Simulation summary

Task: estimate the MACE-MPA-0 (machine-learned potential) result for Cu3Mn (Pmmm) (remark: not the ground state; without LO-TO splitting).
Answer: highest zone-center phonon frequency 232 cm-1

Task: estimate the PET-OMat-S (machine-learned potential) result for CoNiSn2 (Pnnm) (remark: without LO-TO splitting).
Answer: highest zone-center phonon frequency 241 cm-1